ordered HfSi₀.₅Ge₀.₅ (No. 38), at the lattice parameters of Ti₂SiGe | PBEsol+SOC (remark: doubtful) | average Fermi velocity 5.144 10⁵ m/s
CuPdLa₂ (No. 225) | BEEF-vdW (remark: doubtful) | average Fermi velocity 3.409 10⁵ m/s
NiAs-type ScTe (P63/mmc), +3% uniaxial strain along [11-20], other dimensions held | DFT-LDA (remark: doubtful) | average Fermi velocity 3.008 10⁵ m/s
GaCuSr₂ (No. 160) | DFT-LDA (remark: doubtful) | average Fermi velocity 2.591 10⁵ m/s
InCuNi₂ (No. 123) | r2SCAN meta-GGA (remark: doubtful) | average Fermi velocity 4.123 10⁵ m/s
CuAl₂W (No. 123), at the lattice parameters of WPt₂Cu | DFT-LDA (remark: doubtful) | average Fermi velocity 5.526 10⁵ m/s
SnAgPd₂ (No. 123) | GGA-PBEsol (remark: doubtful) | average Fermi velocity 6.835 10⁵ m/s
CaGe (Cmcm) | WC (remark: doubtful) | average Fermi velocity 3.765 10⁵ m/s
MnCrNb₂ (No. 225) | HSE06 hybrid DFT | average Fermi velocity 4.848 10⁵ m/s
InZnPtTi (No. 216) | GGA-PBEsol | average Fermi velocity 3.493 10⁵ m/s | Voigt–Reuss–Hill shear modulus 24.15 GPa | Young's modulus E in the Hill approximation 68.71 GPa | elastic stiffness coefficient c11 152.0 GPa | elastic stiffness coefficient c12 146.3 GPa | elastic stiffness coefficient c44 67.33 GPa
InRh (No. 194), at the lattice parameters of PdIn | DFT-LDA (remark: doubtful) | average Fermi velocity 2.446 10⁵ m/s
ZnCuSrBa (No. 160), at the lattice parameters of BaSrPtZn | GGA-PBEsol (remark: doubtful) | average Fermi velocity 3.929 10⁵ m/s
TaGe (Cmcm), on the lattice of HfGe | MS-B86bl (remark: doubtful) | average Fermi velocity 4.805 10⁵ m/s
SnAuCa₂ (No. 123) | r2SCAN+SOC (remark: doubtful) | average Fermi velocity 7.578 10⁵ m/s
Zr2MoPd (Fm-3m) | DFT-LDA (remark: doubtful) | average Fermi velocity 4.115 10⁵ m/s
hcp iridium | r2SCAN meta-GGA (remark: doubtful) | average Fermi velocity 5.389 10⁵ m/s
RuLa₂Se (No. 123) | HSE06 hybrid DFT (remark: doubtful) | average Fermi velocity 3.337 10⁵ m/s
InAuNi₂ (No. 123) | HSE12s (remark: doubtful) | average Fermi velocity 5.598 10⁵ m/s
PtSb2 (Fm-3m) | GGA-PBEsol (remark: doubtful) | average Fermi velocity 7.248 10⁵ m/s
Cu3Cd (Pm-3m) | r2SCAN meta-GGA (remark: doubtful) | average Fermi velocity 11.62 10⁵ m/s
Pd2PtSn (P4/mmm), -4.5% biaxial strain in the (001) plane, other dimensions held | LAK | average Fermi velocity 2.564 10⁵ m/s | strain energy 86.16 meV atom⁻¹ | half-trace of the in-plane stress tensor (compression negative) -20.14 GPa
RuPb (Pm-3m) | r2SCAN-L | average Fermi velocity 5.231 10⁵ m/s
hcp elemental cadmium, -2.25% uniaxial strain parallel to [112̄0] | HSE06 hybrid DFT (remark: doubtful) | average Fermi velocity 12.04 10⁵ m/s
CuNi₂Mo (No. 123), at the lattice parameters of MoPt₂Cu | GGA-PBEsol (remark: doubtful) | average Fermi velocity 3.273 10⁵ m/s
PtIr (No. 51), at the lattice parameters of CoPt | HSE06 hybrid DFT (remark: doubtful) | average Fermi velocity 4.129 10⁵ m/s
BiTe₃ (No. 123) | N12 | average Fermi velocity 11.29 10⁵ m/s
InAg₂ (No. 12), at the lattice parameters of Mg₂In | DFT-LDA (remark: doubtful) | average Fermi velocity 11.12 10⁵ m/s
AlLaSi (No. 187) | r2SCAN meta-GGA (remark: doubtful) | average Fermi velocity 4.507 10⁵ m/s
titanium(IV) carbide (No. 187) | GGA-PBEsol (remark: doubtful) | average Fermi velocity 2.439 10⁵ m/s
SnMg (No. 221), at the lattice parameters of InSn | r2SCAN+SOC (remark: doubtful) | average Fermi velocity 12.38 10⁵ m/s
InPdTiMg (No. 99) | HSE06 hybrid DFT (remark: doubtful) | average Fermi velocity 5.190 10⁵ m/s
GaYGe₂ (No. 123) | GGA-PBEsol (remark: doubtful) | average Fermi velocity 7.796 10⁵ m/s